First-principles data

formula & space group & case & method & remark & result & experiment \\
\hline
HfPdAgAl & F-43m & (110) surface, 9.1 Å film & PBEsol & - & calculated band gap 0.00 eV & - \\
Sr3GeN3 & R-3 & - & GLLB-SC & - & calculated band gap 1.34 eV & - \\
Mo5Ge3C & P6_3/mcm & Si at the C position, 1/4 substitution & r2SCAN+SOC & - & density of states within about 0.4 eV of the Fermi level 0.752 states/eV per atom & - \\
Mg2LaCd3 & Amm2 & - & PET-OMat-S (machine-learned potential) & - & shear modulus (Hill average) 11.18 GPa; Young's modulus (Hill average) 30.68 GPa; highest zone-centre vibration of the computed cell 202.4 cm⁻¹; Poisson's ratio (Hill average) 0.372; longitudinal speed of sound in a polycrystal 3.091 km/s; transverse speed of sound in a polycrystal 1.396 km/s & - \\
delafossite silver indium oxide & R-3m & Al at the Ag position, 1/16 substitution & r2SCAN & - & calculated widest gap near the Fermi level 0.544 eV & undoped AgInO2 (α, delafossite, R-3m): band gap 1.92 eV \\
Mg3ScNi4 & P4/mmm & - & MACE-MPA-0 (machine-learned potential) & - & bulk modulus 87 GPa & - \\
Ru2CoAl2(001) & I4/mmm & t_film = 14.0 Å & r2SCAN & - & net moment 0.61 μB per atom & - \\
ScNbCo2Sb2 & Pmn21 & (010) surface, 8.4 Å film & GW (G0W0 from r2SCAN) & doubtful: the gap is so narrow that the bands may be crossed or inverted & calculated smallest direct gap 0.125 eV & - \\
Au4CuGa2 & Pbam & - & r2SCAN & - & energy of formation -0.11 eV per atom & - \\
Ge2Bi2Se5 & P-3m1 & - & r2SCAN+rVV10 & - & energy of formation -0.31 eV per atom & - \\
ordered Cd0.5Hg0.5Te & - & film, in (001) orientation,, roughly 12 angstroms thick, using the ordered phase's crystallographic axes, outermost tellurium atoms replaced by selenium & HSE12s & - & electron affinity 3.94 eV & - \\
MoGaO4 & I4_1/a & - & PBEsol & doubtful: two programs disagree under PBEsol & largest spin moment on one atom 0.869 μB & - \\
ordered TiSi0.75Ge0.25 & P2/m & - & r2SCAN & - & lattice constant a 4.305 Å; lattice constant b 3.644 Å; lattice constant c 7.576 Å; β of the conventional cell 93.45 ° & - \\
Rb3KAu2Sb2 & Pm & neutral missing Rb atom (site 3 of 3), supercell of 32 atoms & DD-r2SCANH & - & net spin moment of the cell 1 μB; largest spin moment on one atom 0.197 μB & - \\
MgY2Te4 & I4_1/amd & - & PBEsol & - & lattice constant a 8.780 Å; lattice constant c 12.39 Å & - \\
Ti5In2Bi(100) & I4/mmm & t_film = 10.4 Å & LDA & - & density of states within about 0.2 eV of the Fermi level 1.129 states/eV per atom & - \\